First-principles data

Measurements on SiO2 (phase not stated) find a mean surface energy of 0.307 J/m² (silica). LDA gives the (100) surface of SiO2 (space group Pna21) (5.1 Å film) (remark: doubtful: it includes the strain energy of another functional's geometry) a surface energy per unit area of 0.89 J/m2.
PBE predicts that the (010) face of HfTiS4 (space group Pc) (18.6-Å-thick slab) has a surface energy per unit area of 0.76 J/m2.
PET-OMat-S (machine-learned potential) gives the (100) surface of B2AlN3 (space group I-4m2) (8.2 Å film) a surface energy per unit area of 1.92 J/m2.
PBEsol gives the (110) face of TiN (5.9-Å-thick slab) a surface energy per unit area of 3.04 J/m2.
PET-MAD-S 1.6 (machine-learned potential) gives the (110) face of Ti2CN (space group P4/mmm) (8.5-Å-thick slab) a surface energy per unit area of 1.61 J/m2.
PBEsol gives the (100) face of IrNiGaBi (space group Pmn21) (3.9-Å-thick slab) a surface energy per unit area of 0.94 J/m2.
MACE-MPA-0 (machine-learned potential) gives the (11-20) surface of BeGeAs2 (space group R3m) (7.6 Å film) a surface energy per unit area of 0.61 J/m2.
r2SCAN gives the (100) face of Rb2CdCl4 (space group I4/mmm) (13.0-Å-thick slab) (remark: doubtful: it includes the strain energy of another functional's geometry) a surface energy per unit area of 0.19 J/m2.
LDA predicts that the (110) face of InN (space group F-43m) (7.1-Å-thick slab) has a surface energy per unit area of 1.63 J/m2.
LDA predicts that the (11-20) surface of Al2AsSb (space group R3m) (4.2 Å film) (remark: doubtful: it includes the strain energy of another functional's geometry) has a surface energy per unit area of 0.66 J/m2.
PBE predicts that the (11-20) face of EuGe2-type CaSi2 (9.7-Å-thick slab) has a surface energy per unit area of 0.78 J/m2.
r2SCAN predicts that the (111) face of PdSe2 (space group Pa-3) (10.9-Å-thick slab) (remark: doubtful: it includes the strain energy of another functional's geometry) has a surface energy per unit area of 0.72 J/m2.
PBEsol predicts that the (11-20) face of InBP2 (space group P3m1) (7.2-Å-thick slab) has a surface energy per unit area of 0.18 J/m2.
PBEsol gives the (110) face of SnS (space group Pnma) (7.5-Å-thick slab) a surface energy per unit area of 0.36 J/m2.
PBE+rVV10L predicts that the (11-20) face of CoCu (space group R-3m) (6.2-Å-thick slab) (remark: doubtful: it includes the strain energy of another functional's geometry) has a surface energy per unit area of 2.28 J/m2.
PBE+D3 gives the (010) face of BaPSe3 (space group P21/c) (4.1-Å-thick slab) (remark: doubtful: it includes the strain energy of another functional's geometry) a surface energy per unit area of 0.50 J/m2.
MS2 gives the (110) surface of chalcopyrite CdGeAs2 (space group I-42d) (4.2 Å film) (remark: doubtful: it includes the strain energy of another functional's geometry) a surface energy per unit area of 0.48 J/m2.
r2SCAN predicts that the (11-20) face of Nb3VN4 (space group P-6m2) (4.4-Å-thick slab) (remark: doubtful: it includes the strain energy of another functional's geometry) has a surface energy per unit area of 2.66 J/m2.
RPBE gives the (100) face of Ga3NAs2 (space group I-4m2) (5.7-Å-thick slab) (remark: doubtful: it includes the strain energy of another functional's geometry) a surface energy per unit area of 0.49 J/m2.
PBE predicts that the (11-20) surface of Si2CGe (space group R3m) (7.1 Å film) has a surface energy per unit area of 1.10 J/m2.
MACE-MPA-0+D3(BJ) (machine-learned potential) gives the (100) face of BaBiO2Br (space group I4mm) (4.1-Å-thick slab) a surface energy per unit area of 0.57 J/m2.
PBE predicts that the (100) face of Cu2CdTiS4 (space group I-42m) (13.6-Å-thick slab) (remark: doubtful: it includes the strain energy of another functional's geometry) has a surface energy per unit area of 0.78 J/m2.
revPBE gives the (010) surface of BaAl2Si2 (space group Pnma) (8.5 Å film) (remark: doubtful: it includes the strain energy of another functional's geometry) a surface energy per unit area of 0.75 J/m2.
PBEsol predicts that the (10-10) face of CoPd (space group R-3m) (4.6-Å-thick slab) has a surface energy per unit area of 2.03 J/m2.